Calculated properties

With r2SCAN+rVV10 shifted to the HSE06 gap, we obtain for C16H22N10O10 (P-1) a refractive index at 589 nm (at 8° from a) of 1.60, a refractive index at 589 nm (at 32° from b) of 1.82 and a refractive index at 589 nm (at 14° from c) of 1.98.